When cubic intermetallic ErMnNi4 (F-43m) is calculated with r2SCAN meta-GGA (remark: 4f moments left out), the net magnetic moment is 0.94 μB per atom. When the orthorhombic intermetallic EuMg2Ag (041) surface (Cmcm) is calculated with r2SCAN meta-GGA, the surface energy is 0.76 J/m². When a N self-interstitial (N_i) in hexagonal Hf5Si3N (P6_3/mcm) is calculated with r2SCAN meta-GGA, the binding energy of one added N atom is 0.63 eV, the volume that one added N atom takes up is 5.9 Å³ and the change of the cell's net moment with one N atom added is 0.00 μB. We ran r2SCAN meta-GGA on an isolated Cd solute atom in orthorhombic intermetallic Ag24CdSn7 (Imm2) and found that its heat of solution of the dopant is -0.25 eV, its heat of solution of the dopant at saturation is -0.03 eV, its change of volume by one atom of the dopant is -4.0 Å³ and its binding energy of the dopant with a vacancy is -0.06 eV. We ran r2SCAN+U on tetragonal Sr16MnCr7Sb8O48 (I4/m) and found that its volume is 12.3 Å³ per atom. We ran r2SCAN meta-GGA on MgTi3N (Pm-3m) (no spin) and found that its density is 4.14 g/cm³, its cohesive energy is 4.89 eV/atom and its states at Fermi level is 0.589 per eV per atom. When the (111) surface of Mn4N3 (P4/mmm) is calculated with r2SCAN meta-GGA, the work function is 3.76 eV. When the (100) surface plane of tetragonal titanium boride (Ti3B2) (P4/mbm) is calculated with DFT (PBEsol), the surface energy is 2.89 J/m². We ran r2SCAN+rVV10 on triclinic LaSeS5 (P1) and found that its shear modulus is 12 GPa and its Young's modulus is 29 GPa. When rhombohedral sodium titanium telluride (NaTi4Te8) (R-3m) is calculated with r2SCAN+rVV10, the formation energy is -0.86 eV per atom. We ran r2SCAN meta-GGA on monoclinic chromium zirconium vanadium telluride (CrZrVTe4) (Cm) and found that its density is 6.30 g/cm³, its cohesive energy is 3.97 eV/atom and its states at Fermi level is 0.25 per eV per atom. We ran r2SCAN meta-GGA on the (011) surface plane of orthorhombic scandium niobium silicide (Sc2Nb3Si3) (Amm2) and found that its surface energy is 2.11 J/m². When trigonal In12(NF6)(PF6)11 (P-3m1) is calculated with HSE06 hybrid DFT, the calculated band gap is 1.84 eV. When tetragonal magnesium vanadium oxide (Mg4VO5) (I4/m) (start: r²SCAN) is calculated with DFT (r2SCAN), the band gap of the r2SCAN run from which G0W0 starts is 2.04 eV. We ran r2SCAN meta-GGA on the orthorhombic intermetallic Sc5Sn (100) surface (Cmmm) and found that its work function is 3.32 eV. We ran r2SCAN meta-GGA on monoclinic intermetallic Mn4Fe3Al (C2/m) and found that its net magnetic moment is 0.00 μB per atom. We ran r2SCAN meta-GGA on orthorhombic intermetallic Sc2Fe3Ga4 (Cmc2_1) and found that its net magnetic moment is 0.00 μB per atom. When tetragonal titanium bismuth telluride (Ti3BiTe) (P4/nmm) is calculated with r2SCAN, with faces that a learned potential relaxed and DFT didn't, the formation energy of a 5 nm particle, from slabs that a learned potential relaxed and DFT didn't is -0.241 eV per atom. When tetragonal Nb9O21(AsO4) (I-4) is calculated with r2SCAN+rVV10, the net magnetic moment is 0.00 μB per atom. When Rb2Li2ZrSe4 (C222) is calculated with HSE06 hybrid DFT, the calculated band gap is 3.22 eV. When HgCd2Te3 (Cc) is calculated with r2SCAN meta-GGA, the electronic permittivity by r2SCAN is 9.22. When the (001) surface of orthorhombic CaTiO3 (Pnma) is calculated with r2SCAN meta-GGA, the adsorption energy of whole H2O in the try's functional is -0.96 eV. When wurtz-stannite Cu2HgSiSe4 is calculated with HSE06 with spin-orbit coupling where it matters, averaged at 300 K, over all directions, the mean hole mass in HSE06 is 0.74 mₑ. When Pt on In's site in In6MoO12 (R-3) is calculated with r2SCAN, against HSE06's band edges, the defect's donor level, below the conduction-band bottom is 1.46 eV, the defect's acceptor level, above the valence-band top is 3.00 eV and the defect's deepest level, from the nearer band edge is 1.56 eV. We ran a search for hops corrected in HSE06 (with a learned potential, which alone relaxed some or all structures) on triclinic lithium manganese oxide (Li2Mn3O7) (P-1) (ion: O, by: vacancy, directions: 1) (remark: here with no correction for the supercell's size) and found that its migration barrier for O by vacancies along the easiest path, by HSE06 is 2.06 eV. When Ag16Cd7Ge8NbTe8Se24 (Cm) is calculated with r2SCAN+rVV10, the formation energy is -0.27 eV per atom. We ran r2SCAN meta-GGA on the (001) surface plane of tetragonal praseodymium nickel silicide (PrNi2Si2) (I4/mmm) (spin-unpolarized) and found that its surface energy is 1.62 J/m². When the (100) surface of Ba24Sr11LuO36 (Pmmm) is calculated with r2SCAN meta-GGA, the surface energy is 0.44 J/m². We ran r2SCAN meta-GGA on interstitial B in HfPt8 (I4/mmm) and found that its binding energy of one added B atom is 0.34 eV, its volume that one added B atom takes up is 9.4 Å³ and its change of the cell's net moment with one B atom added is 0.00 μB. When a Rh substitutional on Si (Rh_Si) in 8H-carborundum is calculated with r2SCAN, against HSE06's band edges, the defect's donor level, below the conduction-band bottom is 0.84 eV, the defect's acceptor level, above the valence-band top is 2.29 eV and the defect's deepest level, from the nearer band edge is 0.84 eV. We ran HSE06 hybrid DFT on aluminate sodalite Sr4Al6O12S and found that its calculated least direct gap is 4.46 eV. When Sr3Co2O6 (C2/c) is calculated with r2SCAN+U, the density is 5.69 g/cm³ and the energy above competing phases is -8 meV/atom.